Simulation summary

| compound | space group | case | theory | remark | substitution energy [eV] |
|---|---|---|---|---|---|
| cesium lithium aluminum chloride Cs2LiAlCl6 | Fm-3m | lead-for-aluminum substitution, 1 in 4 | GGA-PBEsol | - | 3.16 |
| Cu2CdSnS2Se2 | C2 | bromine-for-selenium substitution, 1 in 8 | HSE06 | - | 0.75 |
| W3Se2Te4 | P-6m2 | bromine-for-selenium substitution, 1 in 8 | MACE-MPA-0 (machine-learned potential) | doubtful: it includes the strain energy of another functional's geometry | 0.71 |
| ordered ZrIn0.5Al0.5 | I-4m2 | titanium-for-zirconium substitution (site 1 of 2), 1 in 18 | GGA-PBEsol | - | 0.28 |
| ordered In0.25Ga0.25Al0.5Sb | P-42m | tin-for-indium substitution, 1 in 6 | r²SCAN | doubtful | 0.38 |
| Ag2Bi2O2SSe | P4mm | tellurium-for-selenium substitution, 1 in 4 | r2SCAN+D3(BJ) | - | 0.50 |
| titanium indium nitride Ti2InN | P6_3/mmc | gallium-for-indium substitution, 1 in 8 | GGA-PBEsol | - | -0.37 |
| niobium tungsten selenide NbW3Se8 | Pmm2 | iodine-for-selenium substitution (site 2 of 4), 1 in 16 | LAK | doubtful: it includes the strain energy of another functional's geometry | 1.56 |
| Ge5Si7 | P-4m2 | tin-for-silicon substitution (site 1 of 4), 1 in 28 | rev-vdW-DF2 | doubtful: it includes the strain energy of another functional's geometry | 0.35 |
| ordered CdSnP0.5Sb1.5 | C2 | lead-for-tin substitution, 1 in 8 | MS1 | doubtful: it includes the strain energy of another functional's geometry | 0.42 |
| Rh2Zn | I4/mmm | Mg substituting for Zn, 1 in 9 | GGA-PBEsol | - | -0.06 |
| zinc-blende BP | F-43m | Te substituting for B, 1 in 27 | GGA-PBEsol | - | 7.14 |
| Ti6VRh5 intermetallic | C2/m | nickel-for-rhodium substitution (next to 4 Rh, 8 Ti and 2 V), 1 in 15 | HSE06 | doubtful: the cell isn't fully relaxed | 1.41 |
| Ge2O3 | - | selenium-for-oxygen substitution in a sheet, 1 in 18 | revTPSS | doubtful: it includes the strain energy of another functional's geometry | 3.03 |
| LaPtAuGa2 | Cmme | Ni substituting for Pt, 1 in 6 | r²SCAN | - | 1.35 |
| InFeF3 | Pm-3m | Pb substituting for In, 1 in 8 | r2SCAN-L | doubtful: it includes the strain energy of another functional's geometry | -0.27 |
| In2Al3P3Sb2 | R3m | Mg substituting for In (next to 1 P and 3 Sb), 1 in 8 | SevenNet-l3i5 (machine-learned potential) | - | -0.78 |
| Cd2GeAs4 | Pnma | copper-for-germanium substitution, 1 in 4 | PET-OMat-S (machine-learned potential) | - | 1.37 |
| scandium indium nitride Sc4InN3 | P6_3/mmc | zirconium-for-scandium substitution (3-fold site), 1 in 24 | r²SCAN | - | 0.45 |
| indium aluminum arsenide In5Al2As7 | I-4m2 | cadmium-for-indium substitution (site 3 of 3), 1 in 10 | r2SCAN+D3(BJ) | doubtful: it includes the strain energy of another functional's geometry | 1.13 |
| β-Nb2C | - | strontium-for-niobium substitution, 1 in 18 | HSE06 | - | 5.50 |
| CaCu2Zn9 | P6/mmm | Al substituting for Zn (8-fold site), 1 in 27 | r2SCAN+D3(BJ) | - | -0.19 |
| HfNiSi2 | P4/nmm | Au substituting for Ni, 1 in 8 | MS-B86bl | doubtful: it includes the strain energy of another functional's geometry | 1.31 |
| 2H-TaS2 | - | phosphorus-for-sulfur substitution, 1 in 16 | rVV10 | doubtful: the cells may differ in a second way, such as a distortion that only some of them made, so their differences needn't come from the stated change | 1.95 |